DFT results

## YTiTaO6 (yttrium titanium tantalum oxide) in P21/c
DFT (r2SCAN) results
Fröhlich coupling constant α for holes: 3.51
polaronic binding energy of a hole: 291 meV
average longitudinal optical (LO) phonon energy: 79 meV